First-principles data

Task: estimate the SCAN+rVV10 result for Cd5SSeTe3 in R3m, No. 160.
Answer: theoretical band gap 0.4 eV

Q: What does DFT (LDA) give for orthorhombic intermetallic Ni$_2$AgSn in Amm2, #38?
A: The theoretical band gap is 0.0 eV.

Task: estimate the HSE06+D3(BJ) result for monoclinic S (elemental sulfur) in P2$_1$/c, #14 (-2.4% (100) biaxial strain).
Answer: theoretical band gap 3.3 eV
In the lab, unstrained S (orthorhombic, Fddd) shows a band gap of 2.6 eV.

Q: What does DFT-HSE06 give for Y2Pb in P4/nmm (on the lattice of Y2Sb)?
A: The theoretical band gap is 0.0 eV.

Task: estimate the DFT-HSE06 result for cubic intermetallic Zr$_4$Cu$_3$Ni$_5$Sn$_4$ in P$\bar{4}$3m, #215.
Answer: theoretical band gap 0.0 eV

Task: estimate the vdW-DF-cx result for Tl4CdHgSi2Se8 in P-42m.
Answer: theoretical band gap 0.9 eV

Task: estimate the B1WC result for monoclinic TeAsI in C2/m, #12.
Answer: theoretical band gap 1.1 eV

Task: estimate the DFT-HSE06 result for orthorhombic PbGe$_2$Si$_5$ in Pmm2, #25 (pressure: 2 GPa).
Answer: theoretical band gap 0.4 eV

Task: estimate the r²SCAN+rVV10 result for Ni2SiO4 in Fd-3m (+1% biaxial strain in the (001) plane).
Answer: theoretical band gap 2.3 eV

Task: estimate the DFT-r2SCAN result for triclinic NaSeO$_4$ in P$\bar{1}$, #2 (fixed NaSO$_4$ cell).
Answer: theoretical band gap 4.1 eV

Q: What does HISS give for tetragonal intermetallic MgPd$_5$Ga$_2$ in I4/mmm, #139 (fixed MgPd$_5$Cd$_2$ cell)?
A: The theoretical band gap is 0.0 eV.

Task: estimate the DFT-PBEsol result for rhombohedral SnSi$_7$C$_3$Ge$_5$ in R3m, #160 (under +0.75% shear between [1$\bar{1}$00] and [11$\bar{2}$0]).
Answer: theoretical band gap 0.0 eV

Task: estimate the HSE06+D3(BJ) result for trigonal H$_2$Zn$_2$O$_3$ in P$\bar{3}$m1, #164.
Answer: theoretical band gap 3.3 eV

Q: What does DFT-HSE06 give for hexagonal In$_2$SnAs (indium tin arsenide) in P6$_3$/mmc, #194?
A: The theoretical band gap is 0.0 eV.

Task: estimate the DFT-HSE06 result for Pb6SSeTe4 in Cm, monoclinic.
Answer: theoretical band gap 1.0 eV

Q: What does evGW0@r²SCAN give for α-mercury(I) molybdate?
A: The theoretical band gap is 3.1 eV.

Q: What does DFT-HSE06 give for rhombohedral LiAlPb$_2$O$_6$ (lithium aluminum lead oxide) in R3, #146?
A: The theoretical band gap is 2.0 eV.

Q: What does DFT-r2SCAN give for Hf5Co4Ge in P4/mmm?
A: The theoretical band gap is 0.0 eV.

Task: estimate the r²SCAN+D3(BJ) result for trigonal TiMo$_2$S$_8$ (titanium molybdenum sulfide) in P$\bar{3}$m1, #164.
Answer: theoretical band gap 0.4 eV

Task: estimate the mBEEF result for triclinic CH$_3$F$_2$NOS in P$\bar{1}$, #2 (pressure: 2 GPa).
Answer: theoretical band gap 5.9 eV

Task: estimate the LAK result for Cd4SSe2Te in P4/mmm (at 1.5 GPa).
Answer: theoretical band gap 0.0 eV

Q: What does MS0 give for tetragonal La$_2$Sb$_4$O$_8$BrCl in I4/mmm, #139?
A: The theoretical band gap is 0.7 eV.

Task: estimate the DFT-HSE06 result for monoclinic Au$_2$Zn$_2$F$_7$ (gold zinc fluoride) in C2/m, #12.
Answer: theoretical band gap 0.0 eV

Task: estimate the DFT-HSE06 result for cubic Mo$_3$Sb (molybdenum antimonide) in Pm$\bar{3}$n, #223.
Answer: theoretical band gap 0.0 eV